{"compound": "freestanding (111)-oriented HfO2 thin film 5 cation layers thick, cut from the ferroelectric orthorhombic Pca2_1 phase", "system": "polar axis c, at -3% biaxial strain, bare, faces named by its polarization as cut", "method": "r2SCAN+rVV10", "remark": "not checked against measurements; the film left that phase as it relaxed, and what it became depends on the search", "average bond length in cation layer 1 from the positive polar surface [Å]": 2.154, "average bond length in cation layer 2 from the positive polar surface [Å]": 2.145, "average bond length in cation layer 3 from the positive polar surface [Å]": 2.142, "average bond length in cation layer 4 from the positive polar surface [Å]": 2.145, "average bond length in cation layer 5 from the positive polar surface [Å]": 2.154}